First-principles data

| Crystal | System | Functional | Remark | Result |
|---|---|---|---|---|
| reaction Ni(iPr-dad)2* → Ni(CH3CH(CH3)NCHCHNC(CH3)CH3)(iPr-dad)* + H* on Al/Ni-terminated NiAl(110) precovered with 1.8 CH3CH(CH2)CH3 per nm² | 1.64 nm² cell, iPr-dad: 1,4-diisopropyl-1,4-diazabutadiene | harmonic transition-state theory on rev-vdW-DF2 | this method missed its lab check on clean surfaces' barriers; may be too fast, as any rise to the separated fragments isn't counted | log10 of the forward rate constant in s⁻¹ (200 °C) 5.4; log10 of the forward rate constant in s⁻¹ (300 °C) 6.7; log10 of the forward rate constant in s⁻¹ (400 °C) 7.6 |
| the reaction (CH3)2NNH2* → CH3N(CH2)NH2* + H* on Mo(110) precovered with 1.1 PhMe per nm² | 1.75 nm² cell | harmonic transition-state theory on RPBE//rev-vdW-DF2 | may be too fast, as any rise to the separated fragments isn't counted | log10 of the forward rate constant in s⁻¹ (200 °C) 7.2; log10 of the forward rate constant in s⁻¹ (300 °C) 8.1; log10 of the forward rate constant in s⁻¹ (400 °C) 8.8 |
| CH3CH(CH3)OH* → CH3C(CH3)OH* + H* on Rh(111) at a MeCp precoverage of 1.9 nm⁻² | 1.57 nm² cell | harmonic transition-state theory on RPBE//rev-vdW-DF2 | may be too fast, as any rise to the separated fragments isn't counted; the reactant is unbound in this method, so this means little | log10 of the forward rate constant in s⁻¹ (200 °C) 2.2; log10 of the forward rate constant in s⁻¹ (300 °C) 4.1; log10 of the forward rate constant in s⁻¹ (400 °C) 5.4 |
| the reaction Mo(C6H6)2* → Mo(cyclo[CCHCHCHCHCH])(C6H6)* + H* on Si-terminated tetragonal MoSi2(112) precovered with 4.8 CH3 per nm² | 1.65 nm² cell | harmonic transition-state theory on optB88-vdW//rev-vdW-DF2 | the same calculation in rev-vdW-DF2 missed its lab check on clean surfaces' barriers; the barrier may be too high, as the path starts above the reactants' lowest state; the barrier may be too low, as DFT didn't follow the whole path; DFT didn't follow the whole path; may be too fast, as any rise to the separated fragments isn't counted | log10 of the forward rate constant in s⁻¹ (200 °C) -2.1; log10 of the forward rate constant in s⁻¹ (300 °C) 0.4; log10 of the forward rate constant in s⁻¹ (400 °C) 2.1; log10 of the reaction probability per collision from the gas (300 °C, if the layer doesn't block it) -10.4 |
| Ir(CH2CHCH2)3* → Ir(CH2CHCH2)2* + CH2CHCH2* on NH/Ir(211) (NH precoverage = 7.7 nm⁻²) | 1.82 nm² cell | harmonic transition-state theory on RPBE//rev-vdW-DF2 | may be too fast, as any rise to the separated fragments isn't counted; the reactant is unbound in this method, so this means little | log10 of the forward rate constant in s⁻¹ (200 °C) 5.9; log10 of the forward rate constant in s⁻¹ (300 °C) 7.1; log10 of the forward rate constant in s⁻¹ (400 °C) 8.0 |
| the reaction Al(C2H5)(hfac)* → Al(C2H5)* + hfac* on Al/Cu-terminated θ-CuAl2(101) | hfac: hexafluoroacetylacetonate | harmonic transition-state theory on r2SCAN+rVV10//rev-vdW-DF2 | the same calculation in rev-vdW-DF2 missed its lab check on barriers; the surface itself rearranges | log10 of the forward rate constant in s⁻¹ (200 °C) -1.0; log10 of the forward rate constant in s⁻¹ (300 °C) 1.5; log10 of the forward rate constant in s⁻¹ (400 °C) 3.3; log10 of the backward rate constant in s⁻¹ (300 °C, per site at unit coverages) 8.2 |
| the reaction CH3CCC* → CH2CCC* + H* on Co/Si-terminated CoSi2(110) | - | harmonic transition-state theory on optB88-vdW//rev-vdW-DF2 | the same calculation in rev-vdW-DF2 missed its lab check on barriers | log10 of the forward rate constant in s⁻¹ (200 °C) 6.0; log10 of the forward rate constant in s⁻¹ (300 °C) 7.2; log10 of the forward rate constant in s⁻¹ (400 °C) 8.0; log10 of the backward rate constant in s⁻¹ (300 °C, per site at unit coverages) 10.2 |
| N2H4(ads) → 2 NH2(ads) on Ru(0001) with 5.9 preadsorbed Cl atoms per nm² | 1.02 nm² cell | harmonic transition-state theory on RPBE//rev-vdW-DF2 | - | log10 of the forward rate constant in s⁻¹ (200 °C) 8.4; log10 of the forward rate constant in s⁻¹ (300 °C) 9.3; log10 of the forward rate constant in s⁻¹ (400 °C) 9.9; log10 of the backward rate constant in s⁻¹ (300 °C, per site at unit coverages) -0.2 |